Computed values

compound, case, theory, remark, "mean adsorption energy per O atom (O taken from gaseous H2O minus H2, negative if exothermic) [eV]"
a layer of atomic O on the Ru(0001) surface, 5.2 O atoms/nm², RPBE on rescaled rev-vdW-DF2 geometries, the same calculation in rev-vdW-DF2 missed its lab check on pure metals, -0.03
layer of atomic O on the Si-terminated tetragonal WSi2(112) surface, 4.8 O atoms/nm², RPBE on rescaled rev-vdW-DF2 geometries, the same calculation in rev-vdW-DF2 missed its lab check on pure metals, -0.79
a layer of atomic O on the Cu(111) surface, 5.9 O atoms/nm², BEEF-vdW on rescaled rev-vdW-DF2 geometries, the same calculation in rev-vdW-DF2 missed its lab check on pure metals, 0.86
layer of atomic O on the Al-terminated θ-CuAl2(001) surface, 5.5 O atoms/nm², BEEF-vdW on rescaled rev-vdW-DF2 geometries, the same calculation in rev-vdW-DF2 missed its lab check on pure metals, -2.24
layer of atomic O on the Ni-terminated δ-Ni2Si(100) surface, "axes b < a < c, 5.7 O atoms/nm²", rev-vdW-DF2, "this method missed its lab check on pure metals; the clean slab may be magnetic; metastable, as a structure with a displaced host atom lies lower", -0.18
a layer of atomic O on the Rh(100) surface, 10.4 O atoms/nm², r2SCAN+rVV10 on rescaled rev-vdW-DF2 geometries, "the same calculation in rev-vdW-DF2 missed its lab check on pure metals; the layer reconstructs the surface, and other reconstructions may be lower", 0.53
layer of atomic O on the Al/Co-terminated CoAl(110) surface, 10.3 O atoms/nm², rev-vdW-DF2, "this method missed its lab check on pure metals; magnetic, but relaxed without spin", -0.94
layer of atomic O on the Si-terminated C54-TiSi2(111) surface, "axes a < b < c, 10.3 O atoms/nm²", BEEF-vdW on rescaled rev-vdW-DF2 geometries, "the same calculation in rev-vdW-DF2 missed its lab check on pure metals; the clean surface is partly reconstructed; metastable, as a structure with one of the layer's atoms under the surface lies lower", -1.18